r2SCAN+U gives Ag2NiCoF7 (Imma, No. 74) a band-gap shift per unit pressure of -53.5 meV/GPa, a calculated band gap volume deformation potential of 4.50 eV, a calculated hydrostatic deformation potential of the lowest direct gap (dE/d ln V) of 4.32 eV, a volume scaling exponent of the magnetic moment of 0.05 and a modulus of hydrostatic compression of 84.0 GPa.